Calculated properties

HSE06 hybrid DFT predicts that NpCo2Si2 (I4/mmm) (remark: not the ground state) has an electronic DOS in a window of about ±0.2 eV centered on the Fermi energy of 0.317 states/eV per atom, a spin polarization near EF of 32.54 % and a highest spin moment of any atom of 3.214 Bohr magnetons. DFT (PBEsol) predicts that LaNi2B2C (I4/mmm) has an electronic DOS in a window of about ±0.4 eV centered on the Fermi energy of 0.351 states/eV per atom and a max. Γ phonon freq. (computed cell) of 1274 1/cm. TM gives Ni3In (Pm-3m) (spins alternating (111) planes) a highest spin moment of any atom of 0.003 Bohr magnetons. HSE06 hybrid DFT predicts that mu-phase Ta₇Ni₆ has a mean atomic volume of 14.3 Å^3/atom.